Computed values

Compound  Space group  Functional  Remark  Conduction-band effective mass [m_e]
KRb2P  Fm-3m  HSE06  -  0.17
CuTlGeS4  I-4  TASK  doubtful  0.26
CsNO3  R3m  TASK  -  4.15
Al3AsSb2  P-4m2  r2SCAN  -  0.21
PdO2  P-3m1  r2SCAN+D3(BJ)  -  0.76
Sc2In2BN5  R3m  r2SCAN  doubtful  0.47
MgPo  F-43m  OFR2  -  0.11
ZrPt2S2Se4  Cm  optB88-vdW  -  0.39